First-principles data

Crystal & Symmetry & Functional & Result \\
\hline
BrO₂SbSn & Cmcm & DFT (r2SCAN) & n-type DOS effective mass 0.36 m₀; conduction band effective density of states N_c at 300 K 5.5e+18 per cm³; splitting between the lowest and second-lowest conduction bands 0.18 eV; m_h* 0.92 m₀; hole DOS effective mass 2.8 m₀; effective valence band density of states (300 K) 1.2e+20 per cm³ \\
CrRb₂S₄V & C2/c & r²SCAN+rVV10 & n-type DOS effective mass 8.4 m₀; conduction band effective density of states N_c at 300 K 6.2e+20 per cm³; energy separation to the next conduction band of the same spin 0.01 eV; m_h* 37 m₀; hole DOS effective mass 13 m₀; effective valence band density of states (300 K) 1.1e+21 per cm³ \\
TlAtO3 & R3m & DFT (r2SCAN) & n-type DOS effective mass 0.66 m₀; conduction band effective density of states N_c at 300 K 1.3e+19 per cm³; splitting between the lowest and second-lowest conduction bands 0.00 eV; m_h* 0.42 m₀; hole DOS effective mass 0.41 m₀; effective valence band density of states (300 K) 6.5e+18 per cm³ \\
TlAg2InBr6 & R3 & r²SCAN+rVV10 & n-type DOS effective mass 0.97 m₀; conduction band effective density of states N_c at 300 K 2.4e+19 per cm³; splitting between the lowest and second-lowest conduction bands 1.51 eV; m_h* 1.3 m₀; hole DOS effective mass 3.7 m₀; effective valence band density of states (300 K) 1.8e+20 per cm³ \\
Ag₂Br₆CsIn & R3 & r²SCAN+rVV10 & n-type DOS effective mass 0.34 m₀; conduction band effective density of states N_c at 300 K 5e+18 per cm³; splitting between the lowest and second-lowest conduction bands 1.60 eV; m_h* 1.6 m₀; hole DOS effective mass 5.3 m₀; effective valence band density of states (300 K) 3.1e+20 per cm³ \\
CaCl₆Cs₄ & R3̄c & r²SCAN+rVV10 & n-type DOS effective mass 0.48 m₀; conduction band effective density of states N_c at 300 K 8.3e+18 per cm³; splitting between the lowest and second-lowest conduction bands 0.50 eV; m_h* 17 m₀; hole DOS effective mass 16 m₀; effective valence band density of states (300 K) 1.6e+21 per cm³ \\
Br₃ClH₂Y₂ & P3m1 & r²SCAN+rVV10 & n-type DOS effective mass 4.7 m₀; conduction band effective density of states N_c at 300 K 2.6e+20 per cm³; splitting between the lowest and second-lowest conduction bands 0.03 eV; m_h* 1.7 m₀; hole DOS effective mass 2.3 m₀; effective valence band density of states (300 K) 8.6e+19 per cm³ \\
Ag2InF5 & Cmcm & DFT (r2SCAN) & n-type DOS effective mass 0.53 m₀; conduction band effective density of states N_c at 300 K 9.5e+18 per cm³; splitting between the lowest and second-lowest conduction bands 1.16 eV; m_h* 4.5 m₀; hole DOS effective mass 9.7 m₀; effective valence band density of states (300 K) 7.6e+20 per cm³ \\
Cs5AcO4 & C2/m & r²SCAN+rVV10 & n-type DOS effective mass 0.43 m₀; conduction band effective density of states N_c at 300 K 7.2e+18 per cm³; splitting between the lowest and second-lowest conduction bands 1.04 eV; m_h* 1.4 m₀; hole DOS effective mass 3.4 m₀; effective valence band density of states (300 K) 1.6e+20 per cm³ \\
BaP2TeO8 & C2/m & DFT (r2SCAN) & n-type DOS effective mass 3.3 m₀; conduction band effective density of states N_c at 300 K 1.5e+20 per cm³; splitting between the lowest and second-lowest conduction bands 0.94 eV; m_h* 2.9 m₀; hole DOS effective mass 7.5 m₀; effective valence band density of states (300 K) 5.1e+20 per cm³ \\
Ba₂ClF₂I & P4mm & r²SCAN+rVV10 & n-type DOS effective mass 0.56 m₀; conduction band effective density of states N_c at 300 K 1.1e+19 per cm³; splitting between the lowest and second-lowest conduction bands 0.71 eV; m_h* 2.0 m₀; hole DOS effective mass 5.1 m₀; effective valence band density of states (300 K) 2.9e+20 per cm³ \\
Ca₂K₂Se₆U & C2/m & r²SCAN+rVV10 & n-type DOS effective mass 31 m₀; conduction band effective density of states N_c at 300 K 4.4e+21 per cm³; splitting between the lowest and second-lowest conduction bands 0.27 eV; m_h* 2.7 m₀; hole DOS effective mass 3.3 m₀; effective valence band density of states (300 K) 1.5e+20 per cm³ \\
C₈H₃NOS₂ & P2₁/c & r²SCAN+rVV10 & n-type DOS effective mass 3.8 m₀; conduction band effective density of states N_c at 300 K 1.8e+20 per cm³; splitting between the lowest and second-lowest conduction bands 0.00 eV; m_h* 2.7 m₀; hole DOS effective mass 6.6 m₀; effective valence band density of states (300 K) 4.3e+20 per cm³ \\
Mn2HfS4 & P4122 & DFT (r2SCAN) & n-type DOS effective mass 0.24 m₀; conduction band effective density of states N_c at 300 K 2.9e+18 per cm³; energy separation to the next conduction band of the same spin 0.52 eV; energy distance to the bottom of the conduction band of opposite spin 0.52 eV; m_h* 1.1 m₀; hole DOS effective mass 0.73 m₀ \\
BrHK₂O & P2₁/m & DFT (r2SCAN) & n-type DOS effective mass 0.43 m₀; conduction band effective density of states N_c at 300 K 7.1e+18 per cm³; splitting between the lowest and second-lowest conduction bands 1.83 eV; m_h* 16 m₀; hole DOS effective mass 13 m₀; effective valence band density of states (300 K) 1.1e+21 per cm³ \\
Cl₆CsPuSr & P3̄1c & r²SCAN+rVV10 & n-type DOS effective mass 17 m₀; conduction band effective density of states N_c at 300 K 1.7e+21 per cm³; energy separation to the next conduction band of the same spin 0.00 eV; energy distance to the bottom of the conduction band of opposite spin 1.65 eV; hole DOS effective mass 23 m₀; effective valence band density of states (300 K) 2.8e+21 per cm³ \\